First-principles data

compound, symmetry, case, functional, remark, result
AuSbF6, "Fm-3m, #225", -, hybrid DFT (HSE06), -, ε_inf 2.13; index of refraction (n) 1.46; birefringence δ 0.000; electronic zero-frequency reflectivity R(0) 0.035; electronic polarizability α_e 10.9 Å³ per formula unit
Sr2Sb2O2S3, "C2/m, #12", electron carriers, r²SCAN+SOC, -, S at carrier concentration 1e+18 cm⁻³ and T = 600 K -598 uV/K; S at carrier concentration 1e+19 cm⁻³ and T = 600 K -401 uV/K; S at carrier concentration 1e+20 cm⁻³ and T = 600 K -216 uV/K; S at carrier concentration 1e+21 cm⁻³ and T = 600 K -68 uV/K
CuMnSbS4, "Imma, #74", T/K = 300, DFT (r2SCAN), -, 50% quantile of the κ_L-weighted phonon frequency distribution for a 100 nm grain size 51 1/cm; 90% quantile of the κ_L-weighted phonon frequency distribution for a 100 nm grain size 128 1/cm
NdMnPO, "P4/nmm, #129", -, DFT (r2SCAN), without LO-TO splitting, ω_max(Γ) 495 1/cm